| formula | space group | system | theory | remark | surface energy per unit area [J m-2] |
|---|---|---|---|---|---|
| PbCd2Se3 | No. 15 | (010) slab, 6.2 Å film | GGA-PBEsol | - | 0.56 |
| K2HgCl4 | No. 12 | (001) slab, 6.9 Å film | SCAN+rVV10 | doubtful: it includes the strain energy of another functional's geometry | 0.17 |